a vacuum-separated ZrO2 (110) slab containing 4 cation layers and constructed from the monoclinic structure (space group P21/c) (zero adsorbate coverage) was studied in one-shot HSE06 on r2SCAN+rVV10 orbitals and geometries (remark: not checked against measurements; the k-mesh can miss a band edge), where its mean IE of the two faces equals 6.96 eV, its E_ea averaged over the two sides equals 1.55 eV and its calculated energy gap (counting any surface states) equals 5.41 eV.

Within LAK on r2SCAN geometries, an O atom (bonded to 1 In, 1 Ga and 1 Zn at 1.83 to 2.12 Å) in amorphous InGaZnO4 (non-defective cell, melt-quench realization 7) (remark: such values missed their lab check; a learned potential made the glass) is found to have a C_Q (e²qQ/h) of ¹⁷O of 4.78 MHz.

a free pair of neutral silver and tungsten atoms (different orbitals for different spins, lowest state found) was studied in scalar-relativistic Hartree-Fock (remark: unlike r2SCAN's), where its excess of α over β electrons at an interatomic distance of 0.4 Å equals 3, its excess of α over β electrons at an interatomic distance of 0.7 Å equals 5, its excess of α over β electrons at an interatomic distance of 0.8 Å equals 5, its excess of α over β electrons at an interatomic distance of 0.9 Å equals 5, its excess of α over β electrons at an interatomic distance of 1 Å equals 5 and its excess of α over β electrons at an interatomic distance of 1.1 Å equals 5.

a shorted metal-ferroelectric-metal structure of Pca2_1 Hf0.5Zr0.5O2(001) with Mo(110) as top and bottom electrodes (8 cation planes thick, ordered alloy, bcc Mo strained to fit the film, abrupt single-domain model, polarization counted from cubic fluorite, with 1/2 O added and 1/2 H added for each outermost cation at its top interface, polarized away from the top interface) was studied in r2SCAN+rVV10 (remark: not checked against measurements; includes any change in the interface's reconstruction), where its energy change from the stoichiometric interface (relative to O2 and H2 at 0 K, uncorrected) equals -4.72 eV per OH added.